Within r2SCAN, CuGa₃Y [I4̄m2, no. 119] is found to have an Y 4d electron count per atom (filled states) of 2.1, a barycentre of the filled part of the Y 4d band referenced to the Fermi energy of -2.52 eV, a Cu 3d electron count per atom (filled states) of 9.7, a barycentre of the filled part of the Cu 3d band referenced to the Fermi energy of -3.43 eV, a Ga 4s electron count per atom (filled states) of 1.0 and a barycentre of the filled part of the Ga 4s band referenced to the Fermi energy of -7.50 eV. Within r²SCAN+rVV10, C₁₆H₁₄N₄ [P2₁/c, no. 14] is found to have a C 2p electron count per atom (filled states) of 2.8, a centre of gravity of the occupied C 2p states with respect to the top of the valence band of -4.45 eV, a H 1s electron count per atom (filled states) of 0.7, a centre of gravity of the occupied H 1s states with respect to the top of the valence band of -5.27 eV, a N 2p electron count per atom (filled states) of 3.2 and a centre of gravity of the occupied N 2p states with respect to the top of the valence band of -4.51 eV. CRhV₃ [C2/m, no. 12] was studied in r2SCAN, where its V 3d electron count per atom (filled states) equals 3.8, its barycentre of the filled part of the V 3d band referenced to the Fermi energy equals -2.30 eV, its Rh 4d electron count per atom (filled states) equals 8.2, its barycentre of the filled part of the Rh 4d band referenced to the Fermi energy equals -3.34 eV, its C 2p electron count per atom (filled states) equals 3.3 and its barycentre of the filled part of the C 2p band referenced to the Fermi energy equals -4.65 eV. NiRhVZn [P4mm, no. 99] was studied in r2SCAN, where its V 3d electron count per atom (filled states) equals 3.9, its barycentre of the filled part of the V 3d band referenced to the Fermi energy equals -2.28 eV, its Ni 3d electron count per atom (filled states) equals 8.9, its barycentre of the filled part of the Ni 3d band referenced to the Fermi energy equals -2.39 eV, its Rh 4d electron count per atom (filled states) equals 8.4 and its barycentre of the filled part of the Rh 4d band referenced to the Fermi energy equals -3.15 eV. Ba₂InPd₄Sn₃ [P4̄m2, no. 115] was studied in r2SCAN, where its Ba 5p electron count per atom (filled states) equals 6.0, its barycentre of the filled part of the Ba 5p band referenced to the Fermi energy equals -13.50 eV, its Pd 4d electron count per atom (filled states) equals 9.4, its barycentre of the filled part of the Pd 4d band referenced to the Fermi energy equals -3.08 eV, its In 5s electron count per atom (filled states) equals 1.4 and its barycentre of the filled part of the In 5s band referenced to the Fermi energy equals -5.38 eV. Within r2SCAN, B₄CaIr₆Y [Pmmm, no. 47] is found to have an Y 4d electron count per atom (filled states) of 2.1, a barycentre of the filled part of the Y 4d band referenced to the Fermi energy of -3.11 eV, an Ir 5d electron count per atom (filled states) of 7.9, a barycentre of the filled part of the Ir 5d band referenced to the Fermi energy of -3.85 eV, a B 2p electron count per atom (filled states) of 2.6 and a barycentre of the filled part of the B 2p band referenced to the Fermi energy of -5.34 eV. BaLa₂O₅Zn [I4/mcm, no. 140] was studied in r2SCAN, where its Zn 3d electron count per atom (filled states) equals 9.9, its centre of gravity of the occupied Zn 3d states with respect to the top of the valence band equals -4.89 eV, its O 2p electron count per atom (filled states) equals 5.0 and its centre of gravity of the occupied O 2p states with respect to the top of the valence band equals -1.66 eV. Within r2SCAN, MnRuScSi₂ [I4̄m2, no. 119] is found to have a Si 3p electron count per atom (filled states) of 3.1 and a barycentre of the filled part of the Si 3p band referenced to the Fermi energy of -3.71 eV.